DFT results

Formula	Symmetry	System	Method	Remark	Result
nickel monoaluminide	Pm-3m	in biaxial tension in (100), equal strains in the plane, free along its normal	r2SCAN	past the first instability in r2SCAN	min. phonon freq. (8% biaxial strain, small-supercell q-points, excl. Γ acoustic modes, imaginary if < 0) -0.75 THz; min. phonon freq. (12% biaxial strain, small-supercell q-points, excl. Γ acoustic modes, imaginary if < 0) -1.78 THz; min. phonon freq. (20% biaxial strain, small-supercell q-points, excl. Γ acoustic modes, imaginary if < 0) -2.42 THz
silicon nitride	P6_3/m	β-Si3N4-type structure, in compression along [10-10], other stresses relaxed	r2SCAN	-	lowest phonon frequency at 12% compressive strain (small-supercell wavevectors, translational modes excluded, negative if imaginary) 4.07 THz